MnMoO3(SeO3)·H2O (P-1) was studied in r2SCAN+U, where its volume equals 11.9 Å³/atom. Within r2SCAN+rVV10, TaSe2 (tantalum(IV) selenide) (R-3m) is found to have a shear modulus of 24.4 GPa, a Young's modulus of 61.5 GPa, a Poisson ratio of 0.26, a density of 8.33 g/cm³, a hydrostatic bulk modulus of 36.7 GPa and a universal anisotropy index of 6.3. In the lab, it shows a density of 8.593 g/cm³ (CdCl2 type, powder, X-ray density). In the lab, TaSe2 (phase not stated) shows a bulk modulus of 44 GPa.